We ran DFT-LDA on a 2D slab of SbNbTe4 (Pmn2_1, No. 31) (number of layers: 2) and found that its electron work function is 4.7 eV.